First-principles data

Formula	Space group	Case	Functional	Remark	Result
SnGeSi<sub>4</sub> (010) surface	Imm2, No. 44	8.0 Å film, hydrogen-capped	LDA	doubtful: it includes the strain energy of another functional's geometry	excess energy per unit surface area vs. the bulk and free H<sub>2</sub> molecules 0.034 J/m²
BN	P-6m2, No. 187	two-dimensional (2D) nanosheet, 2 layers	GLLB-SC	doubtful	electron effective mass 0.55 mₑ
HfTe2	P-3m1	-	rev-vdW-DF2	-	V/N 30.9 Å³/atom
CdHg3I8	P-42m	neutral I vacancy (next to 1 Cd and 1 Hg), 24-atom cell	LDA	doubtful: a missing or small moment may come from starting with too little spin, or none	total spin moment per cell 0.000 μ_B; largest local spin magnetic moment μ<sub>spin</sub> 0.000 μ_B
B3N2P	P3m1	neutral B vacancy (next to 4 N), 24-atom cell, from the pure elements	PBEsol	-	formation energy 2.79 eV
Ag<sub>2</sub>PdSn (11-20) surface	P3m1, No. 156	6.1 Å film	PBEsol	-	γ<sub>surf</sub> 0.84 J/m²
ZnTe	Imm2	neutral Te vacancy, under -3% of biaxial strain in the (110) plane, 32-atom cell	PBE	-	average outward displacement of the defect's nearest neighbors -0.146 angstrom; largest atomic shift in the host crystal 0.875 angstrom
IrSe<sub>2</sub>	C2/m, No. 12	-	PBE	-	formation energy from the elements -0.32 eV atom⁻¹